DFT results

Calculations on SrNiSiN (P4/nmm, tetragonal) with PBEsol+DMFT yield a long-time d-shell moment in the paramagnet (maximum over sites) of 0.007 Bohr magnetons, a largest equal-time local magnetic moment of any d shell of 0.708 Bohr magnetons and a mass enhancement factor of 1.014.
Calculations on the (10-10) surface of Mg3La3AuIn2 (P-62m) (13.3 Å film) with DFT-HSE06 yield a computed band gap of 0.00 eV.
Calculations on UBC(100) (Cmcm, orthorhombic) (5.4 Å slab) with DFT-PBEsol yield a WF of 3.58 eV.
With PET-OMat-S (machine-learned potential), we obtain for a neutral La-site vacancy (next to 4 Ge, 4 La, 8 Ni and 6 P) in La₂Ni₄GeP₃ (P4mm, tetragonal) (30-atom supercell, referenced to the pure elements) an E_form of 3.88 eV.
Calculations on the (100) surface of HfPtPdCu (I-4m2) (4.0 Å film) with r2SCAN+SOC yield a computed band gap of 0.00 eV.
With DFT-HSE06, we obtain for a neutral Zn vacancy (6-fold site) in MgZn2WO6 (R3) (40-atom cell) a computed maximum bandgap in the neighbourhood of the Fermi energy of 3.613 eV, a computed energy gap between occupied and unoccupied states of 0.223 eV, a M_tot per cell of 2 Bohr magnetons and a largest atomic spin magnetic moment of 0.239 Bohr magnetons.
Calculations on a 2D form of MgV₂Cl₆ (C2/m, monoclinic) (2 ML) with rVV10 (remark: not the ground state) yield a cleaving energy of 0.28 J/m².
With r2SCAN+rVV10, we obtain for the (010) surface of CaPb2Te3 (Immm) (9.6 Å film) a surface energy of 0.41 J/m².
With DFT-HSE06, we obtain for Au substituting for Cd (site 3 of 5) in MgCd5S4Te2 (Cm) (1 in 15) a computed maximum bandgap in the neighbourhood of the Fermi energy of 1.115 eV and a computed energy gap between occupied and unoccupied states of 0.000 eV.
Calculations on Ir on the Pb site in pyrite-type PbO₂ (substitution level 1/8) with DFT-r2SCAN yield a length of lattice vector a of 5.334 angstrom, a ⟨d_NN⟩ (dopant site, 6-fold coordination) of 1.984 angstrom and an atomic volume change ΔΩ/Ω_0 of -1.873 %.
Calculations on Cl on the Se site in Y₂CSe (P6₃/mmc, hexagonal) (substitution level 1/8) with DFT-PBEsol yield a density of states within about 0.4 eV of the Fermi energy of 0.155 states/eV per atom.
Calculations on Cu on the Hg site in HgMgSeTe (R3m, rhombohedral) (substitution level 1/7) with DFT-r2SCAN yield a length of lattice vector a of 4.430 angstrom, a lattice parameter c of 21.55 angstrom, a ⟨d_NN⟩ (dopant site, 4-fold coordination) of 2.493 angstrom and an atomic volume change ΔΩ/Ω_0 of -2.663 %.
With DFT-r2SCAN, we obtain for Cd on the Ag site in CaPt₄Ag (F4̄3m, cubic) (substitution level 1/8) an energy of substitution of -0.59 eV.
Calculations on a neutral O-site vacancy (site 2 of 4) in RbAuS₂O₈ (P1̄, triclinic) (calculated in a cell of 36 atoms) with EV93 (remark: doubtful) yield a computed maximum bandgap in the neighbourhood of the Fermi energy of 2.930 eV.
Calculations on Fe5Pd7 (C2/m) with DFT-PBEsol (remark: without LO-TO splitting) yield a highest optical phonon frequency at Γ of 259 1/cm.
Calculations on Bi on the Se site (site 1 of 2) in Cu₂HgSnSSe₃ (Cm, monoclinic) (substitution level 1/12) with DFT (LDA) (remark: doubtful: it includes the strain energy of another functional's geometry) yield an energy of substitution of 1.29 eV.
Calculations on Zn substituting for Si in FeSi (Pm-3m) (1 in 16) with DFT-HSE06 (remark: doubtful: the average over energy may be far from the value at the Fermi level itself, and can even change the other way) yield a density of states within about 0.4 eV of the Fermi energy of 0.098 states/eV per atom.
With HISS+SOC, we obtain for a 2D form of Hf₂PtSe₃Te₃ a computed maximum bandgap in the neighbourhood of the Fermi energy of 0.806 eV and a computed energy gap between occupied and unoccupied states of 0.806 eV.
Calculations on Pt on the Cu site in Co₉AgCu₂ (C2/m, monoclinic) (substitution level 1/8) with DFT-r2SCAN yield a density of states within about 0.4 eV of the Fermi energy of 0.818 states/eV per atom, a spin polarization ratio near the Fermi energy of -67.82 %, a M_tot per cell of 69.2 Bohr magnetons and a largest atomic spin magnetic moment of 2.020 Bohr magnetons.
With r2SCAN+D3(BJ), we obtain for YZrAs(100) (I4/mmm, tetragonal) (6.1 Å slab) a WF of 3.28 eV.
With DFT-PBEsol, we obtain for the (100) surface of Ir2NiO6 (P42/mnm) (4.4 Å film) (remark: doubtful) a WF of 6.30 eV.
With DFT-HSE06, we obtain for Pb on the Ga site (8-fold site) in Zr₅Ga₄ (P6₃/mcm, hexagonal) (substitution level 1/16) an energy of substitution of 1.65 eV.
Calculations on Pt on the Ag site (site 2 of 3) in Ag₅Cu₄ (C2/m, monoclinic) (substitution level 1/20) with DFT-PBEsol yield a density of states within about 0.4 eV of the Fermi energy of 0.301 states/eV per atom.
Calculations on La6GeSe5 (C2/m) with DFT-r2SCAN yield a density of states within about 0.4 eV of the Fermi energy of 0.498 states/eV per atom.